Computed values

Within r2SCAN, the barium niobium oxide Ba3NbO6 (P1) is found to have a Bader partial charge averaged over Ba sites of 1.57 e, a Bader partial charge averaged over Nb sites of 2.82 e and a Bader partial charge averaged over O sites of -1.26 e.
Mg14FeGa (Amm2) was studied in r2SCAN, where its Bader partial charge averaged over Fe sites equals -3.44 e and its Bader partial charge averaged over Ga sites equals -2.75 e.
Within r2SCAN+U+rVV10, MnIn2SnI6 (R3) is found to have a Bader partial charge averaged over Mn sites of 1.21 e, a Bader partial charge averaged over In sites of 0.67 e, a Bader partial charge averaged over Sn sites of 1.00 e and a Bader partial charge averaged over I sites of -0.59 e.
the mercury uranium selenide Hg2USe2 (C2/m) was studied in r2SCAN+rVV10, where its Bader partial charge averaged over Hg sites equals 0.08 e, its Bader partial charge averaged over U sites equals 1.90 e and its Bader partial charge averaged over Se sites equals -1.03 e.
Ca(AsF6)(BF4) (Pnma) was studied in r2SCAN, where its Bader partial charge averaged over Ca sites equals 1.78 e, its Bader partial charge averaged over B sites equals 2.53 e, its Bader partial charge averaged over As sites equals 3.30 e and its Bader partial charge averaged over F sites equals -0.76 e.
potassium manganese chloride (Pm-3m) was studied in r2SCAN+U, where its Bader partial charge averaged over K sites equals 0.90 e, its Bader partial charge averaged over Mn sites equals 1.47 e and its Bader partial charge averaged over Cl sites equals -0.79 e.
Within r2SCAN, ZnNi5Se8 (F-43m) is found to have a Bader partial charge averaged over Zn sites of 0.76 e, a Bader partial charge averaged over Ni sites of 0.56 e and a Bader partial charge averaged over Se sites of -0.45 e.
Li4MnCr3(PO4)4 (Pm) was studied in r2SCAN+U, where its Bader partial charge averaged over Li sites equals 0.91 e, its Bader partial charge averaged over Mn sites equals 1.60 e, its Bader partial charge averaged over Cr sites equals 1.55 e, its Bader partial charge averaged over P sites equals 3.86 e and its Bader partial charge averaged over O sites equals -1.58 e.
the niobium vanadium sulfide NbV2S (Cmcm) was studied in r2SCAN, where its Bader partial charge averaged over Nb sites equals 0.59 e, its Bader partial charge averaged over V sites equals 0.56 e and its Bader partial charge averaged over S sites equals -1.71 e.
Within r2SCAN+rVV10, C10H13Cl3S2Se (P-1) is found to have a Bader partial charge averaged over C sites of -0.08 e, a Bader partial charge averaged over H sites of 0.09 e, a Bader partial charge averaged over Se sites of 0.62 e, a Bader partial charge averaged over S sites of 0.23 e and a Bader partial charge averaged over Cl sites of -0.48 e.
Within r2SCAN+U, FeCm3O6 (Cmc21) is found to have a Bader partial charge averaged over Fe sites of 1.72 e, an average Bader charge of Cm of 2.11 e and a Bader partial charge averaged over O sites of -1.34 e.
Within r2SCAN+rVV10, FrAmTe2 (R-3m) is found to have a Bader partial charge averaged over Fr sites of 0.76 e, a Bader partial charge averaged over Am sites of 1.51 e and a Bader partial charge averaged over Te sites of -1.13 e.
Ag(NH3)Br (P21/m) was studied in r2SCAN+rVV10, where its Bader partial charge averaged over Ag sites equals 0.48 e, its Bader partial charge averaged over N sites equals -1.14 e, its Bader partial charge averaged over H sites equals 0.42 e and its Bader partial charge averaged over Br sites equals -0.58 e.
Ba3CaPd intermetallic (Pm-3m) was studied in r2SCAN, where its Bader partial charge averaged over Ba sites equals 0.92 e, its Bader partial charge averaged over Ca sites equals -1.10 e and its Bader partial charge averaged over Pd sites equals -1.66 e.
Within r2SCAN, Sr4AgAu3 intermetallic (Pmm2) is found to have a Bader partial charge averaged over Sr sites of 1.34 e, a Bader partial charge averaged over Ag sites of -1.12 e and a Bader partial charge averaged over Au sites of -1.41 e.
Mg4VPd15 intermetallic (P4/mmm) was studied in r2SCAN, where its Bader partial charge averaged over Mg sites equals 1.62 e, its Bader partial charge averaged over V sites equals 1.30 e and its Bader partial charge averaged over Pd sites equals -0.52 e.
Within r2SCAN, Na2Yb(CO3)2F (C2/c) is found to have a Bader partial charge averaged over Na sites of 0.90 e, a Bader partial charge averaged over Yb sites of 2.24 e, a Bader partial charge averaged over C sites of 2.35 e, a Bader partial charge averaged over O sites of -1.32 e and a Bader partial charge averaged over F sites of -0.81 e.
Within r2SCAN, Ta6Mn5Fe intermetallic (Immm) is found to have a Bader partial charge averaged over Ta sites of 0.76 e, a Bader partial charge averaged over Mn sites of -0.74 e and a Bader partial charge averaged over Fe sites of -0.85 e.
Within r2SCAN, Nb12In3Sn intermetallic (Pmmm) is found to have a Bader partial charge averaged over Nb sites of 0.28 e, a Bader partial charge averaged over In sites of -0.79 e and a Bader partial charge averaged over Sn sites of -0.98 e.
the manganese rhodium iridium oxide MnRh2IrO8 (Cmmm) was studied in r2SCAN+U, where its Bader partial charge averaged over Mn sites equals 2.03 e, its Bader partial charge averaged over Rh sites equals 1.66 e, its Bader partial charge averaged over Ir sites equals 2.01 e and its Bader partial charge averaged over O sites equals -0.92 e.
Within r2SCAN, EuBeH4 (Pnma) is found to have a Bader partial charge averaged over Eu sites of 1.52 e, a Bader partial charge averaged over Be sites of 1.62 e and a Bader partial charge averaged over H sites of -0.78 e.
Within r2SCAN, the lithium manganese tantalum sulfide Li3Mn2TaS6 (C2/m) is found to have a Bader partial charge averaged over Li sites of 0.90 e, a Bader partial charge averaged over Mn sites of 1.29 e, a Bader partial charge averaged over Ta sites of 2.28 e and a Bader partial charge averaged over S sites of -1.26 e.
Within r2SCAN, Li2Pd(IO3)6 (P3) is found to have a Bader partial charge averaged over Li sites of 0.92 e, a Bader partial charge averaged over Pd sites of 1.59 e, a Bader partial charge averaged over I sites of 2.70 e and a Bader partial charge averaged over O sites of -1.09 e.
Within r2SCAN, LiNbO3-type PbZnO3 is found to have a Bader partial charge averaged over Pb sites of 2.12 e, a Bader partial charge averaged over Zn sites of 1.36 e and a Bader partial charge averaged over O sites of -1.16 e.
RbLuAs2S7 (C2) was studied in r2SCAN+rVV10, where its Bader partial charge averaged over Rb sites equals 0.87 e, its Bader partial charge averaged over Lu sites equals 1.99 e, its Bader partial charge averaged over As sites equals 1.18 e and its Bader partial charge averaged over S sites equals -0.75 e.
Within r2SCAN, Ca3IrAl3Ge2 (P-62m) is found to have a Bader partial charge averaged over Ca sites of 1.33 e, a Bader partial charge averaged over Ir sites of -3.76 e, a Bader partial charge averaged over Al sites of 1.28 e and a Bader partial charge averaged over Ge sites of -2.04 e.
MgAg2Au2 intermetallic (C2/m) was studied in r2SCAN, where its Bader partial charge averaged over Mg sites equals 1.62 e, its Bader partial charge averaged over Ag sites equals -0.12 e and its Bader partial charge averaged over Au sites equals -0.70 e.
Within r2SCAN+rVV10, AlSeBr7 (Pc) is found to have a Bader partial charge averaged over Al sites of 2.36 e, a Bader partial charge averaged over Se sites of 0.80 e and a Bader partial charge averaged over Br sites of -0.45 e.
Within r2SCAN, VCrAs4 (Cm) is found to have a Bader partial charge averaged over V sites of 1.13 e, a Bader partial charge averaged over Cr sites of 0.88 e and a Bader partial charge averaged over As sites of -0.50 e.
ZnAl2Te4 (Fd-3m) was studied in r2SCAN+rVV10, where its Bader partial charge averaged over Zn sites equals 0.60 e, its Bader partial charge averaged over Al sites equals 1.98 e and its Bader partial charge averaged over Te sites equals -1.14 e.
Cs2TcBr5F (I4mm) was studied in r2SCAN+rVV10, where its Bader partial charge averaged over Cs sites equals 0.86 e, its Bader partial charge averaged over Tc sites equals 1.62 e, its Bader partial charge averaged over Br sites equals -0.53 e and its Bader partial charge averaged over F sites equals -0.67 e.
Within r2SCAN+rVV10, the potassium lithium thallium antimonide K2LiTlSb2 (Ibam) is found to have a Bader partial charge averaged over K sites of 0.76 e, a Bader partial charge averaged over Li sites of 0.87 e, a Bader partial charge averaged over Tl sites of 0.03 e and a Bader partial charge averaged over Sb sites of -1.21 e.